1. MgZnO2 (Pmc21) with 12.5% of the Mg sites occupied by Ce (2.6×10²¹ cm⁻³), ordered alloy supercell, periodic charge-neutral doping, pristine r2SCAN lattice constants, SOC not included: DFT-r2SCAN (remark: not checked against measurements) spectral weight of the unfolded band at the Fermi surface 75 %, relative Ce weight in the band's Fermi-surface states 23 %, contribution of the replaced host atom to the band at the Fermi surface before doping 1.0 %
2. 2H-MoSe2 (P63/mmc) with Cl on 1.56% of the Se sites (5.0×10²⁰ cm⁻³), bulk layered crystal, periodic array of neutral dopants, at the undoped r2SCAN+rVV10 lattice, site symmetry 3m, no spin-orbit coupling: r2SCAN on r2SCAN+rVV10 geometries (remark: not checked against measurements; another form is close in energy, and other methods may prefer it) spectral weight of the unfolded band at the Fermi surface 62 %, relative Cl weight in the band's Fermi-surface states 2.9 %, contribution of the replaced host atom to the band at the Fermi surface before doping 0.3 %
3. BAs:Mg (F-43m, [Mg] = 1.1×10²¹ cm⁻³, 3.12% of the B sublattice), periodically repeated neutral dopants, lattice constants fixed at the undoped r2SCAN values, no SOC: DFT-r2SCAN (remark: not checked against measurements) spectral weight of the unfolded band at the Fermi surface 64 %, relative Mg weight in the band's Fermi-surface states 2.7 %, contribution of the replaced host atom to the band at the Fermi surface before doping 1.4 %
4. ZnTe (F-43m) with Sb on 6.25% of the Te sites (1.1×10²¹ cm⁻³), periodic array of neutral dopants, at the undoped r2SCAN+rVV10 lattice, no spin-orbit coupling: TASK on r2SCAN geometries (remark: not checked against measurements) spectral weight of the unfolded band at the Fermi surface 65 %, relative Sb weight in the band's Fermi-surface states 21 %, contribution of the replaced host atom to the band at the Fermi surface before doping 5.1 %